IrGa2Si2 (C2/m, monoclinic) by DFT-r2SCAN -> B_0 137 GPa
LiLaF4 (I4_1/a, tetragonal) by DFT-r2SCAN -> B_0 74 GPa
Sb4Se3 (R-3m, rhombohedral) by r2SCAN+rVV10 -> B_0 36 GPa
Li4Ba3Sn8 (C2/m, monoclinic) by DFT-r2SCAN -> B_0 33 GPa
Li2Pt2Sn (P-1, triclinic) by r2SCAN+rVV10 -> B_0 113 GPa
KSn4S8 (C2/m, monoclinic) by r2SCAN+rVV10 -> B_0 25 GPa
Ho4GaSe3 (I4/mmm, tetragonal) by r2SCAN+rVV10 -> B_0 82 GPa
TiNb4Se2S2 (C2/m, monoclinic) by DFT-r2SCAN -> B_0 126 GPa